an isolated pair of neutral O and Mg atoms (lowest electronic state found, head-on collision, by centre-of-mass energy) was studied in scalar-relativistic MP2 (remark: not checked against measurements; less sure, as one determinant describes the pair poorly), where its minimum internuclear distance at a collision energy of 1 eV equals 1.380 Å and its minimum internuclear distance at a collision energy of 3 eV equals 1.305 Å.